Simulation summary

[DFT (PBE)] NbTaScLuO₈ (P2, no. 3): average distance from Sc to its 6 nearest neighbors = 2.152 Å
[r2SCAN meta-GGA] ScAl4InN6 (C2/m): average distance from Sc to its 6 nearest neighbors = 2.192 Å, average distance from Al to its 6 nearest neighbors = 2.093 Å
[DFT (PBEsol)] AlSc₂YN₄ (P2/m, no. 10): average distance from Sc to its 6 nearest neighbors = 2.245 Å, average distance from Al to its 6 nearest neighbors = 2.213 Å
[DFT (PBE)] Y3Sc2InN6 (Cm): average distance from Sc to its 6 nearest neighbors = 2.339 Å, average distance from Y to its 6 nearest neighbors = 2.393 Å